Crystal	Space group	System	Functional	Remark	Result
orthorhombic intermetallic VPtGa	Cmcm, #63	-3% [010] uniaxial strain	DFT (PBEsol)	doubtful	total energy per atom referenced to zero strain 9.608 meV atom⁻¹
rhombohedral intermetallic Sc4CoCu2Ga	R-3m, #166	+1.2% biaxial strain parallel to (10-10)	PET-OMat-S (machine-learned potential)	-	total energy per atom referenced to zero strain 2.227 meV atom⁻¹; mean in-plane stress (negative in compression) 1.724 GPa
monoclinic MgCdSn4O6 (magnesium cadmium tin oxide)	Pm, #6	+1% biaxial strain parallel to (001)	MACE-MPA-0+D3(BJ) (machine-learned potential)	-	total energy per atom referenced to zero strain 0.355 meV atom⁻¹; mean in-plane stress (negative in compression) 0.338 GPa
orthorhombic intermetallic Ag2In2GaSn3	C222, #21	+1% biaxial strain parallel to (100)	DFT (PBEsol)	doubtful: the k-mesh, or the interpolation on it, may be too coarse	total energy per atom referenced to zero strain 0.376 meV atom⁻¹; mean in-plane stress (negative in compression) 0.326 GPa
Cu2CdGeSe2Te2	C2	-0.8% biaxial strain in the (010) plane	r2SCAN meta-GGA	-	total energy per atom referenced to zero strain 0.735 meV atom⁻¹; mean in-plane stress (negative in compression) -0.532 GPa
monoclinic intermetallic Ni3Cu7	C2/m, #12	+1% biaxial strain parallel to (010)	PET-OMat-S (machine-learned potential)	-	total energy per atom referenced to zero strain 0.962 meV atom⁻¹; mean in-plane stress (negative in compression) 1.342 GPa
cubic Mg6SnSiNF	F-43m, #216	-1.6% [111] uniaxial strain	r2SCAN meta-GGA	-	total energy per atom referenced to zero strain 1.585 meV atom⁻¹; uniaxial stress (tension positive) -1.971 GPa
cubic intermetallic MoPt3	Pm-3m, #221	-0.75% biaxial strain parallel to (001)	SevenNet-0 (machine-learned potential)	-	total energy per atom referenced to zero strain 0.871 meV atom⁻¹; mean in-plane stress (negative in compression) -1.203 GPa